CsKNa2Te2 in #164 | DFT (PBEsol) | bulk modulus B_0 16 GPa
Ag3Au3Cu in #44 | EAM (force field) | bulk modulus B_0 143 GPa
SiTe in #36 | DFT (LDA) | bulk modulus B_0 33 GPa
Ca3Mg2Ga in Cmmm | DFT (PBEsol) | bulk modulus B_0 30 GPa
Ca2Ru3O8 in #12 | DFT (PBEsol) (remark: doubtful) | bulk modulus B_0 147 GPa
Ga4PAs2Sb in #82 | GFN1-xTB (tight binding) | bulk modulus B_0 60 GPa
Ag2In2SSe3 in #5 | hybrid DFT (HSE06) | bulk modulus B_0 49 GPa
Ag2CuTaTe4 in #111 | DFT (r2SCAN) | bulk modulus B_0 24 GPa
Cs2IrCl4IBr in #107 | MACE-MPA-0 (machine-learned potential) | bulk modulus B_0 9 GPa
K2NaPb2Cl8 in #2 | PET-MAD-S 1.6 (machine-learned potential) | bulk modulus B_0 9 GPa
Co3Pt3Cu in #160 | PET-OMat-S (machine-learned potential) | bulk modulus B_0 190 GPa
Cr2CoNi5 in #139 | DFT (PBEsol) (remark: doubtful) | bulk modulus B_0 227 GPa
AcScTeO6 in #149 | MACE-MPA-0 (machine-learned potential) | bulk modulus B_0 117 GPa
Zr2VN2 in C2/m | DFT (PBEsol) | bulk modulus B_0 216 GPa
Pd6Al5 in #71 | DFT (PBEsol) | bulk modulus B_0 152 GPa
Cd4ZnSeTe4 in R3m | SevenNet-0 (machine-learned potential) | bulk modulus B_0 36 GPa
Tl2HfCl4I2 in #12 | DFT (PBEsol) | bulk modulus B_0 14 GPa
Ti4TaAl5 in P2/m | PET-OMat-S (machine-learned potential) | bulk modulus B_0 119 GPa
MgCdS2 in Cm | DFT (PBEsol) | bulk modulus B_0 60 GPa
CrFeSi in F-43m | DFT (PBEsol) | bulk modulus B_0 225 GPa
LiLuS2 in #141 | DFT (PBEsol) | bulk modulus B_0 62 GPa
ScAsTe in #62 | MACE-MPA-0 (machine-learned potential) | bulk modulus B_0 58 GPa
A15 W3Si in #223 | DFT (r2SCAN) | bulk modulus B_0 298 GPa
ZnInAsSe in #160 | DFT (PBEsol) | bulk modulus B_0 58 GPa
VNiGe in #11 | PET-OMat-S (machine-learned potential) | bulk modulus B_0 167 GPa
Gd3Ag3SiGe2 in #174 | SevenNet-0 (machine-learned potential) | bulk modulus B_0 82 GPa
FeNiTe in P-3m1 | DFT (LDA) | bulk modulus B_0 65 GPa
Ba2LaAg6 in #191 | MACE-MPA-0 (machine-learned potential) | bulk modulus B_0 34 GPa
D019 WIr3 in P63/mmc | DFT (r2SCAN) | bulk modulus B_0 381 GPa
PtCuAl in F-43m | PET-OMat-S (machine-learned potential) | bulk modulus B_0 131 GPa
Zr5Ge3N in #193 | DFT (PBEsol) | bulk modulus B_0 155 GPa
BaNi2P3 in P21/c | PET-OMat-S (machine-learned potential) | bulk modulus B_0 75 GPa